Simulation summary

compound, symmetry, case, theory, remark, result
"nitrogen vacancy point defect sitting on the 180° wall between polar domains, wall plane (11-20), in GaN with the wurtzite (B4) structure", -, "the armchair inversion boundary, charge +1, one defect per 114 Å² of wall, wall moving held flat", r2SCAN+rVV10, "not checked against measurements; uncorrected for its images' field, which can attract the wall", "domain-wall step barrier through the defect, easier direction 1.971 eV; migration barrier for the domain-wall step through the defect, harder direction 1.971 eV; overall barrier to wall passage through the defect, lower-barrier direction 2.573 eV; overall energy barrier for the domain wall to pass the defect, harder direction 2.573 eV"
zinc-blende ZnS, -, "Ag interstitial migration, path: the lowest for long-range travel, charge +1", r2SCAN, a rival form or path lies close; an unconfirmed saddle; it may have changed its form; not checked against measurements, diffusion barrier with +2% equibiaxial strain applied in the (001) plane (most favourable orientation) 0.225 eV; Em under [110] uniaxial stress at +1% strain (most favourable orientation) 0.229 eV
a-InGaZnO (In:Ga:Zn = 2:3:1), -, "O atom (bonded to 3 In at 2.01 to 2.16 Å), defect-free, quenched sample 8", r2SCAN, such values missed their lab check; a learned potential made the glass, nuclear quadrupole coupling constant C_Q of ¹⁷O 4.44 MHz; quadrupole asymmetry parameter η 0.88
Mo2C, Pbcn, "dissolved Ge, rich limits set by the pure elements or spontaneous vacancies, ignoring other compounds", PBEsol on r2SCAN geometries, the same calculation in r2SCAN missed its lab check, "activation energy for Mo-vacancy-mediated diffusion at equilibrium under Mo-rich conditions, referenced to the most stable site 5.36 eV; activation energy for Mo-vacancy-mediated diffusion at equilibrium under C-rich conditions, referenced to the most stable site 5.06 eV"